r2SCAN meta-GGA run on CsAs4N3O6 (space group #191) finished: volume = 17.6 Å3/atom
HSE06@PBE run on H6InGaN2F6 (space group Cm), +2% biaxial strain in the (001) plane, other dimensions held finished: calculated Eg^dir = 6.696 eV
DFT (PBEsol) run on Rh4Hf4Sb3As (space group #215), in the Ti4Rh4Sb3As lattice finished: harmonic mean of the directional hole effective masses = 0.382 m_e
DFT (PBEsol) run on GaNiW4S8 (space group #216) finished: ν_VRH = 0.373, longitudinal wave speed cL in a polycrystal = 5.079 km s⁻¹, transverse sound velocity vt of the polycrystalline aggregate = 2.288 km s⁻¹, θD from the mean sound velocity = 299.3 K